Compound & Case & Method & Remark & ZPVE [eV] \\
\hline
gaseous LaCl2(NHtBu)⁺ & doublet, rearranged, cation of: (tert-butylamido)dichlorolanthanum & ωB97X-D3(BJ) & - & 3.791 \\
gaseous Cu(acac)(py)⁻ & doublet, anion of: (acetylacetonato)(pyridine)copper & ωB97X-D3(BJ) & - & 5.421 \\
gaseous SeMe(tBu)⁺ & doublet, cation of: (tert-butyl)(methyl)selenium & ωB97X-D3(BJ) & - & 4.345 \\
gaseous MgCp(vinyl)⁻ & doublet, anion of: (cyclopentadienyl)(vinyl)magnesium & ωB97X-D3(BJ) & the ion is at best metastable & 3.368 \\
gaseous Pd(NH2)(hfac)⁻ & doublet, anion of: amido(hexafluoroacetylacetonato)palladium & ωB97X-D3(BJ) & - & 2.464 \\
gaseous MnCp(CO)2(PH3)⁻ & doublet, in loosely held pieces, anion of: dicarbonyl(cyclopentadienyl)(phosphine)manganese & ωB97X-D3(BJ) & - & 3.411 \\
gaseous Y(NEtMe)2(OH)⁺ & doublet, rearranged, cation of: bis(ethylmethylamido)(hydroxo)yttrium & ωB97X-D3(BJ) & - & 6.320 \\
gaseous CoCp(py) & name: (cyclopentadienyl)(pyridine)cobalt & ωB97X-D3(BJ) & - & 4.765 \\
gaseous GaMe3(thf) & name: trimethyl(tetrahydrofuran)gallium & ωB97X-D3(BJ) & - & 6.190 \\
gaseous Cr(CO)5(N2)⁺ & doublet, cation of: pentacarbonyl(dinitrogen)chromium & ωB97X-D3(BJ) & - & 1.335 \\
gaseous LaCl2(NEt2)⁺ & doublet, cation of: dichloro(diethylamido)lanthanum & ωB97X-D3(BJ) & - & 3.781 \\
gaseous PtCl2(cod) & name: dichloro(1,5-cyclooctadiene)platinum & ωB97X-D3(BJ) & - & 5.143 \\
gaseous CoCp(PF3)⁺ & quartet, cation of: (cyclopentadienyl)(trifluorophosphine)cobalt & ωB97X-D3(BJ) & a ground state's spin is unsure & 2.604 \\
gaseous VCl3(NHtBu) & name: (tert-butylamido)trichlorovanadium & ωB97X-D3(BJ) & - & 3.904 \\
gaseous W(vtms)(CO)4⁺ & doublet, rearranged, cation of: tetracarbonyl(vinyltrimethylsilane)tungsten & ωB97X-D3(BJ) & - & 5.178 \\
gaseous LaCl2(OSiMe3)⁺ & doublet, cation of: dichloro(trimethylsiloxo)lanthanum & ωB97X-D3(BJ) & - & 3.136 \\